Formula & Space group & Method & Shear modulus (Hill average) [GPa] & Young's modulus (Hill average) [GPa] & Elastic constant C11 [GPa] & Elastic constant C12 [GPa] & Elastic constant C13 [GPa] & Elastic constant C33 [GPa] \\
\hline
trigonal SnSi₁₁ & P3m1, no. 156 & GFN1-xTB (tight binding) & 38.88 & 100.3 & 134.8 & 52.96 & 46.43 & 155.1 \\
rhombohedral TaNbMoP₃ & R3, no. 146 & SevenNet-0 (machine-learned potential) & 72.30 & 192.1 & 234.2 & 117.7 & 172.7 & 374.8 \\